Computed values

According to DFT (r2SCAN), RuTa2N2 [I4/mmm] has a maximum magnetic moment on an individual atom of 0.71 μ_B, a saturation magnetisation μ_0M_s of 0.19 T, an absolute DOS spin polarization at EF of 60 % and an energy of the lowest non-ferromagnetic order relative to the ferromagnetic state of 12.1 meV per magnetic atom.

At the DFT (PBE) level, BaLa3O4Cl4 [P4mm] shows a density of 5.05 g/cm³, a ΔE vs. competing phases of 120 meV/atom, an E_coh of 5.58 eV/atom and a D(EF) of 0.65 per eV per atom.